First-principles data

Within DFT (PBEsol), RuFe (Cmmm, orthorhombic) (pressurized to 8 GPa) is found to have a density of states within about 0.2 eV of the Fermi level of 1.276 states/eV per atom, a mean Fermi velocity of 3.691 10⁵ m/s, a spin polarisation near the Fermi level of 1.76 % and a largest spin moment on one atom of 2.646 μB.
BaEuRu4Al6 (P6/mmm, hexagonal) was studied in MACE-MPA-0 (machine-learned potential) (remark: doubtful: it relaxed to a cell whose proportions differ from the given one's by over 8%; without LO-TO splitting), where its highest zone-center phonon equals 326 cm⁻¹.
NbWMoS6 (Cm, monoclinic) ((010) in-plane biaxial strain of +3%) was studied in DFT-LDA, where its density of states within about 0.2 eV of the Fermi level equals 0.310 states/eV per atom.
Pb3HfZrSnO9 (P3m1) was studied in DFT (PBEsol), where its formation energy equals -2.25 eV per atom.
TaWMo2Se8 (Cm, monoclinic) (uniaxial strain ∥ [001]: +2.25%) was studied in PBE+D3(BJ), where its volume equals 20.4 Å³ per atom.
KLi2AuO2 (I4mm, tetragonal) was studied in DFT (PBE), where its lattice constant a equals 3.916 Å, its lattice constant c equals 11.63 Å, its density equals 5.250 g/cm³ and its mean distance to the nearest neighbour equals 2.123 Å.
Within MACE-MPA-0 (machine-learned potential), Co2PdSi6 (P-3m1, trigonal) is found to have a shear modulus (Hill average) of 51.34 GPa, a Young's modulus (Hill average) of 140.3 GPa, an elastic constant C11 of 249.1 GPa, an elastic constant C12 of 132.8 GPa, an elastic constant C13 of 141.1 GPa and an elastic constant C33 of 246.0 GPa.
Within r2SCAN meta-GGA, TlPbBr3 (Pm-3m, cubic) (lattice fixed to that of KPbBr3) is found to have a calculated smallest direct gap of 2.027 eV.
Pb3SnSe4 (P4/mmm, tetragonal) (uniaxial strain ∥ [110]: +2.4%) was studied in rSCAN, where its volume equals 29.4 Å³ per atom.
Within RPBE, B2 cobalt aluminide (uniaxial [111] strain of +2%, laterally clamped) is found to have a density of states within about 0.2 eV of the Fermi level of 0.482 states/eV per atom, a mean Fermi velocity of 2.879 10⁵ m/s, an energy relative to the unstrained cell of 4.907 meV/atom and a uniaxial stress, positive in tension of 6.424 GPa.
Zn4SeTe3 (I-42m, tetragonal) was studied in MACE-MPA-0 (machine-learned potential), where its volume equals 28.2 Å³ per atom.
Within DFT (PBEsol), a two-dimensional crystal of ZrSnSe4 (in-plane uniaxial ε = +0.5%, ⊥ shortest lattice translation) is found to have a density of states within about 0.2 eV of the Fermi level of 0.200 states/eV per atom, an energy relative to the unstrained cell of 0.113 meV/atom and a uniaxial stress, positive in tension of 0.254 N/m.
Within DFT (PBE), MgZn2Te3 (P3m1) is found to have a shear modulus (Hill average) of 17.81 GPa, a Young's modulus (Hill average) of 46.42 GPa, an elastic constant C11 of 66.84 GPa, an elastic constant C12 of 26.61 GPa and an elastic constant C13 of 23.29 GPa.
In2PI (P-6m2, hexagonal) (pressurized to 2 GPa) was studied in rev-vdW-DF2, where its change in volume equals -10.78 %.
Co2Ni2SiGe (P3m1, trigonal) was studied in PET-OMat-S (machine-learned potential), where its bulk modulus equals 199 GPa.
Within DFT (PBEsol), LiMnSnO4 (Pmc2_1, orthorhombic) (without spin polarization) (remark: doubtful) is found to have an energy relative to the ferromagnetic start of 936.4 meV per Mn atom.
Within PBE+U, Cs4HgNi3F12 (Cmmm, orthorhombic) is found to have a magnetic moment of 0.10 μB per atom.
In2Ga2Se3Te (P3m1) was studied in PET-OMat-S+D3(BJ) (machine-learned potential), where its bulk modulus equals 28 GPa.
Within HSE06 hybrid DFT, a two-dimensional crystal of CoNbS4 is found to have a calculated smallest direct gap of 1.198 eV.
Within PET-MAD-S 1.6 (machine-learned potential), Sn2NbTiO6 (I4mm, tetragonal) ((001) in-plane biaxial strain of -1.5%) is found to have an energy relative to the unstrained cell of 2.525 meV/atom and a mean in-plane stress, positive in tension of -1.193 GPa.
Pb2HfTiO6 (P4/mmm, tetragonal) was studied in DFT (PBE), where its electron effective mass equals 0.28 electron masses.
Within DFT (PBE), TaW6 (I4/mmm) is found to have a volume of 16.4 Å³ per atom.
SnGe2Se3 (I4/mmm, tetragonal) was studied in SevenNet-0 (machine-learned potential), where its lowest optical phonon at the zone centre (negative if imaginary) equals -105.8 cm⁻¹.
Within PET-OMat-S (machine-learned potential), BiVAl2O6 (R3, rhombohedral) is found to have a bulk modulus of 164 GPa.
FeGa2 (P4/mmm) was studied in DFT (PBE), where its formation energy equals -0.10 eV per atom.
Within HSE06@PBE, rutile magnesium fluoride (P4_2/mnm, tetragonal) ((001) in-plane biaxial strain of -1%) is found to have a calculated band gap of 9.17 eV. In the lab, unstrained MgF2 (P42/mnm) shows a band gap of 12.0 eV.
Sc5GaN6 (P3m1, trigonal) (lattice fixed to that of In5GaN6) was studied in DFT (PBEsol), where its elastic constant C33 equals 152.7 GPa, its elastic constant C44 equals 53.85 GPa, its Poisson's ratio (Hill average) equals 0.285, its longitudinal speed of sound in a polycrystal equals 7.136 km/s, its transverse speed of sound in a polycrystal equals 3.915 km/s and its elastic Debye temperature equals 529.3 K.
MnC2O6 (P2_1/c, monoclinic) (+2.4% (001) biaxial strain, out-of-plane dimension fixed) was studied in r2SCAN+D3(BJ), where its magnetic moment equals 0.33 μB per atom.
Within DFT (PBE), a two-dimensional crystal of GeSb2SeTe3 (remark: doubtful) is found to have an ionization energy of 5.79 eV.
Ga5As3Sb2 (R3m, rhombohedral) ((11-20) in-plane biaxial strain of +1.2%) was studied in DFT (PBEsol), where its energy relative to the unstrained cell equals 2.274 meV/atom and its mean in-plane stress, positive in tension equals 1.399 GPa.
MgZnO2 (P3m1) (P3m1 order with 17% unlike pairs) was studied in DFT (PBE), where its energy relative to the P3m1 order with 33% unlike pairs equals 2.298 meV/atom.
Within GFN1-xTB (tight binding), titanium dioxide (P3_121, trigonal) (+3.6% (0001) biaxial strain, out-of-plane dimension fixed) is found to have a calculated band gap of 3.02 eV. When unstrained TiO2 (phase not stated) is measured, the band gap is 3.0 eV (298 K).